Simulation summary

Task: estimate the HSE06 result for the (100) surface plane of monoclinic Sr₂ZnBiP [P2₁/m, no. 11] (top layer P, then Sr, from the bulk band edges).
Answer: electron affinity 2.53 eV

Task: estimate the HSE06 result for the (101̄1) surface plane of rhombohedral Sr₁₄Al₈Ge₃ [R3̄, no. 148] (top layer a half-occupied layer of Sr, then Sr, from the bulk band edges).
Answer: electron affinity 2.69 eV

Task: estimate the r²SCAN result for the (010) surface of BiIn2IrO8 [Cmmm] (ending in 2 O over BiIn2IrO4, from the bulk band edges).
Answer: electron affinity 6.13 eV

Q: What does HSE06 give for the (111̄) surface plane of monoclinic KLYF (KLiYF₅) [P2₁/c, no. 14] (top layer 2 F, then K, from the bulk band edges)?
A: The electron affinity is -0.55 eV.

Task: estimate the HSE06 result for the (101̄) surface plane of monoclinic Li₃Ba₂NbN₄ [C2/c, no. 15] (top layer Ba, then N, from the bulk band edges).
Answer: electron affinity -1.10 eV

Q: What does HSE06 give for the (001) surface of CdZnS2 [I-42d] (ending in Zn (out of CdZn) over 2 S, from the bulk band edges)?
A: The electron affinity is 3.79 eV.

Task: estimate the HSE06 result for the (101̄2) surface plane of trigonal Ba₃O₂S [P3̄m1, no. 164] (top layer Ba, then O, from the bulk band edges).
Answer: electron affinity 1.27 eV

Task: estimate the r²SCAN result for the (101̄0) surface plane of hexagonal BaNbO₃ [P6₃/mmc, no. 194] (top layer a half-occupied layer of Ba₂O₂, then 2 O, from the bulk band edges) (remark: The ionisation energy lies outside the usual range, so it may be wrong).
Answer: electron affinity 1.40 eV

Q: What does r²SCAN give for the (10-10) surface of LaScTeO6 [P-31c] (ending in Sc (out of ScTe) over 2 O, 2 O, Te (out of ScTe) and 2 O, from the bulk band edges)?
A: The electron affinity is 1.98 eV.

Task: estimate the r2SCAN+rVV10 result for the (001) surface plane of orthorhombic rubidium calcium bromide (RbCaBr₃) [Pnma, no. 62] (top layer 2 Br, then Br, from the bulk band edges).
Answer: electron affinity 2.02 eV

Task: estimate the HSE06 result for the (10-10) surface of LaF3 [P63cm] (ending in F over LaF, F and LaF3, from the bulk band edges).
Answer: electron affinity -0.60 eV

Task: estimate the HSE06 result for the (101) surface plane of orthorhombic CuGaTeSe [I2₁2₁2₁, no. 24] (top layer Te, then Ga, from the bulk band edges).
Answer: electron affinity 4.05 eV

Task: estimate the HSE06 result for the (101) surface plane of triclinic ZnNi₉O₁₀ [P1̄, no. 2] (top layer 2 O (out of Ni₂O₂), then 2 Ni (out of Ni₂O₂), Ni₂O₂ and ZnNiO₂, from the bulk band edges).
Answer: electron affinity 3.91 eV

Q: What does HSE06 give for the (110) surface plane of orthorhombic MgHg₃Te₄ [Pmn2₁, no. 31] (top layer MgTe, then HgTe, from the bulk band edges)?
A: The electron affinity is 4.62 eV.

Q: What does r²SCAN give for the (001) surface plane of orthorhombic YAgZrS₄ [Imma, no. 74] (top layer Zr₂S₄, then Ag, from the bulk band edges)?
A: The electron affinity is 4.98 eV.

Task: estimate the r2SCAN+rVV10 result for the (101̄10) surface plane of rhombohedral Ca₄MgTe₅ [R3̄m, no. 166] (top layer Ca₄MgTe₅, then Ca₄MgTe₅, from the bulk band edges).
Answer: electron affinity 2.81 eV

Q: What does r²SCAN give for the (100) surface plane of monoclinic SnRuTe [P2₁/c, no. 14] (top layer Te, then Ru, from the bulk band edges)?
A: The electron affinity is 4.70 eV.

Task: estimate the HSE06 result for the (001) surface plane of MgAlCrO₄ spinel [Imma, no. 74] (top layer a half-occupied layer of Al₂O₄, then Mg, from the bulk band edges).
Answer: electron affinity 3.19 eV

Q: What does r²SCAN give for the (101) surface plane of paratellurite (tellurium dioxide) (top layer Te, then O, from the bulk band edges)?
A: The electron affinity is 3.07 eV.

Q: What does r²SCAN give for the (110) surface plane of orthorhombic CuRhSiS₄ [Imma, no. 74] (top layer a half-occupied layer of Cu, then 2 S, from the bulk band edges)?
A: The electron affinity is 4.56 eV.

Q: What does HSE06 give for the (110) surface plane of orthorhombic aluminum tetraoxycarbide (Al₄CO₄) [Cmc2₁, no. 36] (top layer Al, then Al and CO₂, from the bulk band edges)?
A: The electron affinity is 0.90 eV.

Task: estimate the HSE06 result for the (210) surface of RbMnCl3 [Pm-3m] (ending in half a plane of RbCl over MnCl2, from the bulk band edges).
Answer: electron affinity 2.33 eV

Q: What does r²SCAN give for the (001) surface of DyAsTe [Pnma] (ending in Dy over Te, from the bulk band edges) (remark: 4f levels left out)?
A: The electron affinity is 4.10 eV.

Q: What does HSE06 give for the (101) surface of chalcopyrite AgGaS2 [I-42d] (ending in S over Ga, from the bulk band edges)?
A: The electron affinity is 4.34 eV.